First-principles data

According to r2SCAN, ZrGa in I41/amd has a (ρλ)_max (worst transport axis) of 44.2 ×10⁻¹⁶ Ω m².

At the r2SCAN+rVV10 level, PtSbS4 in No. 12 shows a (ρλ)_max (worst transport axis) of 54.9 ×10⁻¹⁶ Ω m².

At the r2SCAN level, Th2CuAuAl6 in P4mm shows a (ρλ)_max (worst transport axis) of 28.2 ×10⁻¹⁶ Ω m².

At the r2SCAN level, FeTi4S8 in No. 12 shows a (ρλ)_max (worst transport axis) of 49.1 ×10⁻¹⁶ Ω m² and a transport spin polarization P_t of -28 %.

According to r2SCAN, CrFe4 in No. 69 has a (ρλ)_max (worst transport axis) of 14.4 ×10⁻¹⁶ Ω m² and a transport spin polarization P_t of 34 %.

According to r2SCAN+rVV10, Ba4As in Cm has a (ρλ)_max (worst transport axis) of 142 ×10⁻¹⁶ Ω m² and a transport spin polarization P_t of 1 %.

At the r2SCAN+rVV10 level, Y4AlSe2 in Cmcm shows a (ρλ)_max (worst transport axis) of 48.2 ×10⁻¹⁶ Ω m².

According to r2SCAN, TaRu2Pt in No. 123 has a (ρλ)_max (worst transport axis) of 10.4 ×10⁻¹⁶ Ω m².